With PET-OMat-S (machine-learned potential), we obtain for Be3HgSe4 in P-43m a V/N of 20 A^3/atom. Calculations on Mg3Y3CuSi2 (magnesium yttrium copper silicide) in P-62m, no. 189 with AM05 yield an electronic density of states near the Fermi level (within about 0.4 eV) of 0.391 states/eV per atom. With r²SCAN, we obtain for tin at the platinum position (SnPt) in Pt-In compound Pt3In7 in Im-3m, no. 229 (1-in-12 replacement) a ΔE_sub of 2.6 eV. With GGA-PBEsol, we obtain for Hf5NbN6 (hafnium niobium nitride) in R32, no. 155 an electronic density of states near the Fermi level (within about 0.4 eV) of 0.277 states/eV per atom.